Calculated properties

Within HSE, the Fᵢ–Mo_{In} complex in bixbyite In₂O₃ [Ia3̄] (charge 0, spin 1, on the In site with 6 O at a mean 2.19 Å, about C1 symmetry, nucleus: In with 6 O at 2.17 to 2.22 Å, 3.39 Å from the atom with the most spin) is found to have a quadrupole coupling eQVzz/h of ¹¹⁵In of 166 MHz, a field-gradient asymmetry η of 0.11, a net spin on the atom (in its Voronoi cell) of 0.008 electrons, a net s spin on the atom (in its PAW sphere) of 0.008 electrons and a net p spin on the atom (in its PAW sphere) of 0.002 electrons.